We ran BEEF-vdW on rescaled rev-vdW-DF2 geometries on atomic phosphorus on the stepped (10-15) surface of ruthenium (1.0 P/nm², most stable site) (remark: the same calculation in rev-vdW-DF2 missed its lab check on pure metals) and found that its reaction energy ΔE of PH3(g) → P(ads) + 3/2 H2(g) (ΔE < 0 exothermic) is -2.74 eV.